When antipolar orthorhombic (Pbca) Hf0.5Zr0.5O2 doped with 6.25 cat.% Sr, charge-compensated by oxygen vacancies on 3.12% of the O sites (film constrained in plane to the (001) net of the polar phase, biaxially strained by 0%, own lowest-energy orientation, alloy modeled by one Hf15Zr15Sr2O62 SQS) is calculated with r²SCAN+rVV10, the mean Bader charge of Sr is 1.60 e, the mean Bader charge of Hf is 2.72 e, the mean Bader charge of Zr is 2.68 e and the mean Bader charge of O is -1.36 e.
When Pca21-phase Hf0.5Zr0.5O2 with strontium on 3.12% of its cation sites, 1.56% of its O sites vacant to compensate and a further 3.12% vacant without compensation (no applied stress, one SQS realization with cell contents Zr16Hf15SrO61) is calculated with r²SCAN+rVV10, the mean Bader charge of Sr is 1.52 e, the mean Bader charge of Hf is 2.71 e, the mean Bader charge of Zr is 2.56 e and the mean Bader charge of O is -1.36 e.